Computed values

Formula & Space group & Method & Elastic stiffness c44 [GPa] & ν_VRH \\
\hline
tetragonal MnNb7 & I4/mmm & PET-OMat-S (machine-learned potential) & 6.25 & 0.457 \\